DFT results

| formula | space group | functional | remark | bulk/shear modulus ratio | longitudinal elastic wave velocity (vl) [km/s] | transverse speed of sound [km/s] | Debye velocity [km/s] | Debye temperature (ΘD) [K] | minimum lattice thermal conductivity κ_min [W m-1 K-1] |
|---|---|---|---|---|---|---|---|---|---|
| LaY2Ag3 | P4/mmm | DFT-r2SCAN | metallic, and in good metals electrons carry most of the heat | 2.76 | 3.71 | 1.84 | 2.06 | 210 | 0.48 |
| ScTaPt2Sn2 | Pmn21 | DFT-r2SCAN | - | 2.16 | 4.58 | 2.45 | 2.74 | 296 | 0.70 |
| Zn2MnTeO6 | C2/c | r2SCAN+U | - | 2.89 | 6.12 | 2.98 | 3.35 | 437 | 1.3 |
| Ni3CuAl4 | P4/mmm | DFT-r2SCAN | metallic, and in good metals electrons carry most of the heat | 2.09 | 6.73 | 3.63 | 4.06 | 527 | 1.5 |
| Tb7PtI12 | R-3 | r2SCAN+rVV10 | - | 1.56 | 2.66 | 1.56 | 1.73 | 155 | 0.29 |
| Rb5Hg3F12 | P-62m | DFT-r2SCAN | metallic, and in good metals electrons carry most of the heat | 2.81 | 3.02 | 1.48 | 1.67 | 184 | 0.46 |
| MgHfPt2 | Fm-3m | DFT-r2SCAN | metallic, and in good metals electrons carry most of the heat | 3.70 | 4.01 | 1.79 | 2.01 | 233 | 0.64 |
| ordered Ir2ZnSn0.5Ge0.5 | P4/mmm | DFT-r2SCAN | metallic, and in good metals electrons carry most of the heat | 2.96 | 4.63 | 2.23 | 2.51 | 306 | 0.85 |
| SrMg2Ni2 | I4/mmm | DFT-r2SCAN | metallic, and in good metals electrons carry most of the heat | 2.04 | 4.72 | 2.57 | 2.87 | 313 | 0.74 |
| Sc2TiZn | P4/mmm | DFT-r2SCAN | metallic, and in good metals electrons carry most of the heat | 1.63 | 5.67 | 3.29 | 3.65 | 401 | 0.93 |
| C14H4S12 | P-1 | r2SCAN+rVV10 | - | 1.75 | 3.59 | 2.05 | 2.27 | 274 | 0.70 |
| ScFeB4 | Pbam | DFT-r2SCAN | metallic, and in good metals electrons carry most of the heat | 1.16 | 10.5 | 6.67 | 7.34 | 1068 | 3.2 |
| ZrMnRh4Zn2 | P4/mmm | DFT-r2SCAN | metallic, and in good metals electrons carry most of the heat | 2.50 | 5.39 | 2.75 | 3.09 | 377 | 1.0 |
| Nb2Rh2GaSb | I-42d | DFT-r2SCAN | - | 2.44 | 5.58 | 2.87 | 3.21 | 361 | 0.90 |
| SrCu4Bi | F-43m | DFT-r2SCAN | metallic, and in good metals electrons carry most of the heat | 3.97 | 3.51 | 1.53 | 1.72 | 197 | 0.54 |
| ZnC6H2O4N2·2H2O | P-1 | r2SCAN+rVV10 | - | 2.12 | 4.77 | 2.57 | 2.87 | 409 | 1.3 |